DFT results

At the HSE06 level, Mg on Ti's site next to Mg on Ti's site in rutile TiO2 (P42/mnm) (charge -1, spin 1/2, about C1 symmetry, nucleus: O with 3 Ti at 1.91 to 2.05 Å, 2.94 Å from the atom with the most spin) (remark: this charge is never the stable one) shows a ¹⁷O HFC principal value A_ii (lowest in magnitude) of 0.93 MHz, a principal component of A(¹⁷O) with the second-largest magnitude of 1.06 MHz, a ¹⁷O HFC principal value A_ii (greatest in magnitude) of -12.4 MHz and a core correction A_1c to the ¹⁷O Fermi-contact hyperfine coupling of 3.57 MHz.
At the PBEsol ΔSCF on r2SCAN+rVV10 geometries level, a surface Ga atom (bonded to 3 O, and to O of the adsorbate; 0.1 Å below the adsorbate-free surface's top heavy atom) beside the adsorbed product of the step H2O → OH* + H* (H2O dissociates at a bond to H) on bare (010) β-Ga₂O₃ (coverage 0.73 per nm²) (remark: its lab check passed, but had no case like this; the surface is metastable, as it has a lower form; the product may have lower forms) shows a ΔBE(Ga 2p3/2) vs. the substrate peak of 0.76 eV.
According to HSE06 on r2SCAN geometries, a Zn atom (bonded to 4 O; 3.75 Å from the defect) at interstitial H (charge -1; as a hydroxyl; nearest metals Zn at 2.3 Å, Zn at 2.5 Å, Zn at 2.5 Å, Zn at 2.5 Å and In at 2.8 Å) in amorphous In-Zn oxide (In:Zn = 1:5) (remark: such values missed their lab check; a learned potential made the glass; it may ionize in a larger cell; metals trap two of the electrons, and in HSE06 such forms are almost never as stable as charge +1; includes a lasting rearrangement of the glass) has a C_Q(⁶⁷Zn) of -12.8 MHz.
According to r2SCAN, a Ga atom (bonded to 4 O; 3.36 Å from the defect) at an O vacancy (charge 0; the missing O was bonded to 3 Ga; nearest metals Ga at 1.4 Å, Ga at 1.6 Å, Ga at 2.8 Å, Ga at 3.2 Å and Ga at 3.4 Å) in amorphous ternary oxide containing indium and gallium in a mole ratio of 1 to 5 (remark: such values missed their lab check; a learned potential made the glass) has a ⁷¹Ga QCC (C_Q) of -14.2 MHz and an EFG tensor asymmetry of 0.79.
According to TASK, O on N's site with added H near the interface of Al2O3 on GaN(0001) (0.9 Å into the GaN from interface 1, the Ga face, (0001), of GaN against Al2O3) (remark: one site in one model; the same calculation in HSE06 missed its lab check) has a trap energy E_T − E_V for the +2/0 transition, with respect to the GaN valence band of 2.27 eV.
According to r2SCAN on r2SCAN+rVV10 geometries, the reaction Si-O + NH3 → Si-NH2 + H-O of one molecule with one Si-O bond in amorphous SiO2 of low density (at one 1.63 Å bond picked for a low transition state and for a low product, with the attacked Si bonded to 4 O, and the leaving O to 2 Si at an angle of 160° to the bond) (remark: the same calculation in r2SCAN+rVV10 missed its lab check on reaction energies; the glass is a bond-switching model) has a reaction energy relative to the gas-phase molecule and the pristine glass (negative = exothermic) of 0.01 eV.
According to r2SCAN, an O atom (bonded to 3 In and 1 Ga; to 2 In and 1 Ga without the defect; 2.52 Å from the defect) at interstitial H (charge -1; as H on metal; nearest metals In at 1.9 Å, In at 2.0 Å, Ga at 2.7 Å, In at 3.2 Å and In at 3.2 Å) in amorphous ternary oxide containing indium and gallium in a mole ratio of 3 to 1 (remark: not checked against measurements; a learned potential made the glass; usually not the lowest form at this charge; includes a lasting rearrangement of the glass; without the cell's charged background, about 0.2 eV higher per unit of positive charge; with the core hole its sign may differ) has an O 1s binding energy shift without final-state effects, relative to the O average in the defect-free film of 0.28 eV and an O 1s binding energy shift in the initial-state approximation, relative to the same atom without the defect of 0.25 eV.
At the LAK on r2SCAN geometries level, an O atom (bonded to 2 Ga and 1 Zn; 2.99 Å from the defect) at an O vacancy holding two H (charge 0; as two H on metals; the missing O was bonded to 1 In, 1 Ga and 1 Zn; nearest metals Ga at 1.7 Å, Zn at 2.0 Å, In at 2.6 Å, Zn at 3.0 Å and In at 3.6 Å) in low-density non-crystalline InGaZnO₄ (mass density 5.24 g/cm³) (remark: such values missed their lab check; a learned potential made the glass; includes a lasting rearrangement of the glass) shows an electric quadrupole coupling constant C_Q of the O-17 nucleus of 4.54 MHz.
At the PBEsol on rescaled r2SCAN geometries level, a substrate-free layer, 1.76 nm thick, parallel to the (101) plane of tantalum silicide Ta₂Si (#140) (27 atomic layers, both faces Ta-terminated and cut 0.34 Å above the next Si layer, 300 K, current along [1-1-1]) (remark: not checked against measurements) shows a ballistic electrical conductance per unit width with a rigid -0.2 eV shift of the Fermi level of 5.86 G₀/nm, a ballistic electrical conductance per unit width with a rigid -0.1 eV shift of the Fermi level of 5.62 G₀/nm, a ballistic electrical conductance per unit width with a rigid +0.1 eV shift of the Fermi level of 5.67 G₀/nm and a ballistic electrical conductance per unit width with a rigid +0.2 eV shift of the Fermi level of 6.79 G₀/nm.
At the r2SCAN+rVV10 level, a C atom (bonded to H, N and C; one of 2 alike) of intact adsorbed pyridine on hydroxylated monoclinic HfO2(-111), with 2.3 terminal OH, 2.3 bridging OH and 2.3 H2O per nm² (coverage 0.76 per nm²) shows a d(C–H) of 1.08 angstrom, a d(C–N) of 1.34 angstrom, a bonded C–C distance of 1.39 angstrom and a Δz above the uppermost heavy atom of the adsorbate-free surface of 1.0 angstrom.
At the HSE06 level, Cu on In's site in zinc-blende InP (F-43m) (net spin 1 μB at charge -1 and 0 μB at charge -2) (remark: such values missed their lab check) shows an emission linewidth at 0 K for electron capture by the -1 charge state of 0.12 eV and an emission FWHM at 0 K for hole capture in charge state -2 of 0.11 eV.
At the PBEsol on HSE06 geometries level, Sn on Si's site next to interstitial Ni in diamond cubic Si (Fd-3m) (charge +1, spin 1/2, about Cs symmetry, nucleus: Si with 4 Si at 2.34 to 2.37 Å, 4.46 Å from the atom with the most spin, mean of 2 alike) (remark: sensitive to the k-mesh; the isotropic part lacks core polarization) shows an isotropic part of the ²⁹Si hyperfine tensor of -2.38 MHz and an anisotropic part b of the silicon-29 hyperfine interaction (where A∥ = a + 2b) of -2.03 MHz.
According to r2SCAN+rVV10, the etch step *GaF + *NH + HCl(g) → *GaF-Cl + *NH-H (HCl splitting its H-Cl bond over GaF and NH) on GaN(10-10), with one F on each top Ga and one H on each top N (0.99 nm² cell) has a Ga-Cl distance at the transition state (a bond that the reaction forms) of 2.54 Å, a N-H distance at the transition state (a bond that the reaction forms) of 1.23 Å, a chlorine–hydrogen separation in the transition state for the bond that breaks of 1.59 angstrom and a lower limit for the imaginary reaction-coordinate frequency of the activated complex of 502 cm⁻¹.
According to optB88-vdW//rev-vdW-DF2, the reaction CH3CH(CH3)OH* → CH3C(CH3)OH* + H* on Rh(111) precovered with 1.9 (Cp) per nm² (1.57 nm² cell) (remark: the same calculation in rev-vdW-DF2 missed its lab check on clean surfaces' barriers; the clean surface's cell may differ in width) has a ΔE_a,app (covered − clean), with gas-phase reference states of 0.08 eV.
According to HSE06, N_O point defect close to the interface of amorphous Al₂O₃ on amorphous InGa₃Zn₂O₈ (2.5 Å into the amorphous InGa3Zn2O8 from interface 1, at a site bonded to 2 Ga + 2 Zn) (remark: one site in one model) has a net spin magnetic moment in charge state +5 of 0.00 μB, a nearest-neighbor distance of the N atom, to O, charge state +5 of 1.213 angstrom and a partial charge of the nitrogen atom from intrinsic atomic orbitals, charge state +5 of 0.27 e.
According to r2SCAN, substitutional Zr on the Sn site (Zr(Sn)) in inverse spinel Zn₂SnO₄ (#91) has a Q_Bader(Zr), q = 0 of 2.65 e.
According to rev-vdW-DF2, solid Lu(C13H28N3)3 (C13H28N3 has SMILES CC(C)N=C([N-]C(C)C)N(C(C)C)C(C)C) (molecular crystal, space group P21/c, 4 formula units per primitive cell, hypothetical packing copied from the Ce analogue) has a mean bond length ⟨d(Lu–N)⟩ of 2.327 angstrom, a min. intermol. H-H dist. of 2.12 angstrom, a nearest C–H distance between neighboring molecules of 2.74 angstrom and a min. intermol. C-C dist. of 3.46 angstrom.
According to r2SCAN, an O atom (bonded to 1 In, 1 Ga and 2 Zn; 3.09 Å from the defect) at an O vacancy with one H 2.7 Å away (charge -1; as H on metal; the missing O was bonded to 2 In and 2 Zn; the metals nearest to the vacant site are In at 1.7 Å, Zn at 1.9 Å, In at 2.0 Å, Zn at 2.7 Å and Ga at 3.6 Å) in amorphous In-Ga-Zn oxide (In:Ga:Zn = 5:1:6) (remark: such values missed their lab check; a learned potential made the glass; it may ionize in a larger cell; metals trap two of the electrons, and in HSE06 such forms are almost never as stable as charge +1; the sign means little, as η is near 1) has an electric quadrupole coupling constant C_Q of the O-17 nucleus of -1.77 MHz and an EFG tensor asymmetry of 0.94.
At the HSE06 on r2SCAN+rVV10 geometries level, polar orthorhombic (Pca21) ZrO2 with Nd on 6.25% of the cation sites and compensating vacancies on 1.56% of the O sites ((001) film at 0% biaxial strain, one quasi-random Zr30Nd2O63 cell, uniform polarization reversal with oxygen crossing the cation planes, through Pbcm) (remark: not checked against measurements) shows a ferroelectric switching barrier of 157.7 meV per formula unit.
At the r2SCAN with a full core hole level, an O atom (neighbours Zn at 2.01 Å (which has 5 O), In at 2.11 Å (5 O), In at 2.12 Å (5 O), Ga at 2.15 Å (5 O); 2.77 Å from the defect) at an O vacancy (charge +2; the missing O was bonded to 2 In and 1 Ga; nearest metals In at 2.3 Å, In at 2.3 Å, Ga at 2.4 Å, Zn at 2.6 Å and Zn at 3.4 Å) in amorphous 4:2:3 indium-gallium-zinc oxide (1 eV broadening, energy scale calibrated to ZnO's measured peak) (remark: not checked against measurements; a learned potential made the glass) shows a σ_peak (O K-edge absorption, 1st of 4 peaks) of 0.90 Mb, an O K-edge XANES peak height (absolute cross section, 2nd of 4 peaks) of 1.01 Mb, an O K-edge absorption cross section at the 3rd of 4 peaks of 0.60 Mb and a photoabsorption cross-section σ at O K-edge peak 4 of 4 of 0.47 Mb.
At the r2SCAN on r2SCAN+rVV10 geometries level, one Ne atom in amorphous ZrSiO4 (at one cell's lowest site, centred 2.55 Å from the nearest atom of the undisturbed glass, closest contact Ne to O 2.64 Å) (remark: not checked against measurements; a learned potential made the glass) shows a solution energy E_sol (gas-phase reference, negative = bound) of 0.04 eV.
According to PBEsol on r2SCAN geometries, vacancy-assisted Mg migration in zirconium silicide ZrSi₂ (#63) (on Si's site, paired with a vacancy of Si, axes c < a < b) (remark: not checked against measurements; activation energies built on it missed their lab check) has an activation energy for migration in the [001] direction of 1.06 eV, an upper bound on the migration barrier within the (010) plane of 1.07 eV, an upper bound on the barrier to 3D long-range migration, E_m of 2.06 eV and a highest saddle-point energy for solute jumps, relative to the most stable solute–vacancy pair of 0.35 eV.
According to r2SCAN+rVV10, the etch step (*Ge)GeF3 + HF(g) + NH3(g) → *GeH + GeF4(g) + NH3(g) (HF breaking the last Ge-Ge back bond, with NH3 as the proton's relay; once the site has reacted with 2 HF) on Ge(100)-(2×1), with one H on each dimer atom (1.28 nm² cell) (remark: not checked against measurements; may include the relief of strain in an etched pit) has an energy of the separated products relative to the separated reactants of 0.47 eV, an E(adsorbed products) − E(separated reactants) of -0.13 eV and an energy required to desorb both gaseous products of 0.61 eV.
At the r2SCAN level, C on Si's site near the interface of SiO2 on 4H-SiC(11-20) (0.6 Å into the amorphous SiO2 from interface 2, at a site bonded to 1 C + 3 O) (remark: one site in one model; the same calculation in HSE06 missed its lab check) shows a thermodynamic transition level ε(+2/0) relative to the 4H-SiC valence band maximum of 0.05 eV.
At the r2SCAN-D4/SMD//B3LYP-D4 with 12 explicit outer waters level, the reaction [Ni(C₃H₄N₂)₂(H₂O)₄]²⁺ + C₃H₄N₂ ⇌ [Ni(C₃H₄N₂)₃(H₂O)₃]²⁺ + H₂O in aqueous solution (ligand, in any protonation state: imidazole) (remark: the same calculation in ωB97M-V/SMD missed its lab check; the method's mean absolute error on like measurements is 2.9 log units) shows a log10 K_assoc at T = 25 °C of 2.3.
According to HSE06//r2SCAN+rVV10, a single Pd adatom on 1L-MoSe₂ (remark: the same calculation in r2SCAN+rVV10 missed its lab check on barriers) has a lowest hopping diffusion barrier of 0.320 eV.
According to HSE06, an O vacancy with added 2 Cl near the interface of SiO2 on Si(001) (model 2) (0.8 Å into the Si from interface 1) (remark: one site in one model; the passivant doesn't stay bonded at the defect) has a net spin magnetic moment in charge state -2 of 0.00 μB.
According to HSE06, an interstitial Ni atom (Niᵢ) in orthorhombic Sb₂Se₃ (#62) (remark: a lower state may be missing; a further charge may be stable; a charge may not be stable; this method missed its lab check) has a maximum stable charge state, q_max of 3 e.
At the DD-RSH-CAM level, an interstitial B atom (Bᵢ) in cubic Y₂O₃ (remark: a lower state may be missing; the carriers may be the host's own; a charge may not be stable; the host's gap may be too wide; this method missed its lab check) shows a transition level ε(2-/3-) measured from the VBM of 6.64 eV and a transition level ε(2-/3-) measured down from the CBM of 0.44 eV.
According to ωB97M-V/SMD//B3LYP-D4 with 12 explicit outer waters, [Sn(HSO₄)(H₂O)₄]⁺(aq) (roughly square pyramidal, singlet, ligand bound by 1 sulfuryl O, protonated at sulfuryl O; ligand, in any protonation state: sulfate) has a summed IAO partial charge of the outer waters of 0.47 e.
According to r2SCAN+rVV10, the etch step *GeF + *O + HF(g) + HF(g) → *GeF-F + *O-H + HF(g) (HF splitting its H-F bond over GeF and O, with a second HF as the proton's relay) on GeO₂(110) (rutile) with a fluorinated surface of 5.6 terminal and 5.6 bridging F per square nanometre (1.07 nm² cell) (remark: other bonds change too; sensitive to the slab's thickness) has a ZPE correction to the activation energy from the adsorbed state of -0.08 eV, a ΔE_ZPE of the transition state vs. separated reactants of 0.06 eV and a ΔE_ZPE (separated reactants → separated products) of 0.12 eV.
According to harmonic transition-state theory on rev-vdW-DF2, SiF₃N(CH₃)₂* → SiF₂N(CH₃)₂* + F* on the Si/Ti-terminated C54-TiSi₂(131) surface (lattice parameters a < b < c) (remark: this method missed its lab check on barriers; DFT didn't follow the whole path) has a decadic logarithm of the forward rate coefficient in s⁻¹ at 200 °C of 10.0, a decadic logarithm of the forward rate coefficient in s⁻¹ at 300 °C of 10.4, a decadic logarithm of the forward rate coefficient in s⁻¹ at 400 °C of 10.7, a log10 of the reverse rate constant in s⁻¹ at 300 °C, per site at unit coverages of -2.9 and a log10 of the reactive sticking probability at 300 °C of 0.0.